Calculated properties

With RPBE, we obtain for the (21-33) twin interface in MoP (WC type) (remark: not checked against measurements) a grain boundary energy of 1.399 J/m².